First-principles data

- Hf2CoLaN4 [C2/m, monoclinic]: r2SCAN meta-GGA (remark: the magnetic order is undecided) highest magnetic moment on any atom 1.75 μ_B, magnetization 0.00 T, absolute DOS spin polarization at E_F 0.00 %, min(E_non-FM) − E_FM -1 meV per magnetic atom
- Cu3(AsO4)2 [P-1]: r2SCAN+rVV10 highest magnetic moment on any atom 0.69 μ_B, magnetization 0.00 T, min(E_non-FM) − E_FM -20.1 meV per magnetic atom
- TiY3O6 [P-1, triclinic]: r2SCAN+U highest magnetic moment on any atom 0.67 μ_B, magnetization 0.00 T, min(E_non-FM) − E_FM -4 meV per magnetic atom
- FeCoNiCuSr2N4 [P21/m, monoclinic]: r2SCAN meta-GGA highest magnetic moment on any atom 1.89 μ_B, magnetization 0.00 T
- MnSnVO6 [P21/c]: r2SCAN+U+rVV10 (remark: the magnetic order is undecided) highest magnetic moment on any atom 3.32 μ_B, magnetization 0.44 T, min(E_non-FM) − E_FM 0.0 meV per magnetic atom
- V3PdAu2 [Pmmn]: r2SCAN meta-GGA (remark: the magnetic order is undecided) highest magnetic moment on any atom 1.49 μ_B, magnetization 0.00 T, absolute DOS spin polarization at E_F 0.00 %
- Fe2ZnGa [P4/mmm]: r2SCAN meta-GGA highest magnetic moment on any atom 2.77 μ_B, magnetization 0.00 T, absolute DOS spin polarization at E_F 0.00 %, min(E_non-FM) − E_FM -38 meV per magnetic atom
- FeYSr3N4 [P21, monoclinic]: r2SCAN meta-GGA highest magnetic moment on any atom 2.12 μ_B, magnetization 0.00 T, min(E_non-FM) − E_FM -33 meV per magnetic atom
- AlGaNi2S5 [Cm, monoclinic]: r2SCAN+rVV10 highest magnetic moment on any atom 1.39 μ_B, magnetization 0.00 T
- Ti2Co3CuAl2 [Pn-3m]: r2SCAN meta-GGA (remark: the magnetic order is undecided) highest magnetic moment on any atom 1.21 μ_B, magnetization 0.00 T, absolute DOS spin polarization at E_F 0.00 %, min(E_non-FM) − E_FM -4 meV per magnetic atom
- CoPd2Sb [I4/mmm, tetragonal]: r2SCAN meta-GGA highest magnetic moment on any atom 2.11 μ_B, magnetization 0.00 T, absolute DOS spin polarization at E_F 0.00 %, min(E_non-FM) − E_FM -33 meV per magnetic atom
- VTi3O5 [Cm, monoclinic]: r2SCAN meta-GGA (remark: the magnetic order is undecided) highest magnetic moment on any atom 1.75 μ_B, magnetization 0.00 T, absolute DOS spin polarization at E_F 0.00 %, min(E_non-FM) − E_FM -1 meV per magnetic atom
- Pt2FeMn [P4/mmm, tetragonal]: r2SCAN meta-GGA highest magnetic moment on any atom 3.94 μ_B, magnetization 0.00 T, absolute DOS spin polarization at E_F 0.00 %, min(E_non-FM) − E_FM -81 meV per magnetic atom
- Co3MnTa2 [P63/mmc, hexagonal]: r2SCAN+rVV10 highest magnetic moment on any atom 2.58 μ_B, magnetization 0.00 T, absolute DOS spin polarization at E_F 0.00 %, min(E_non-FM) − E_FM -29 meV per magnetic atom
- Ta2MoN5 [P321]: r2SCAN meta-GGA (remark: the magnetic order is undecided) highest magnetic moment on any atom 0.12 μ_B, magnetization 0.05 T, absolute DOS spin polarization at E_F 1 %
- Ni8Ba7KO24 [P-6m2, hexagonal]: r2SCAN meta-GGA highest magnetic moment on any atom 0.05 μ_B, magnetization 0.02 T, absolute DOS spin polarization at E_F 57 %